Computed values

diffusion of the pair of substitutional Cl and a vacancy on Al sites along the (112)[1-10] symmetric tilt grain boundary in θ-CuAl2 by RPBE (remark: not checked against measurements) => defect formation energy at the boundary minus that of the same defect in bulk CuAl₂ -0.96 eV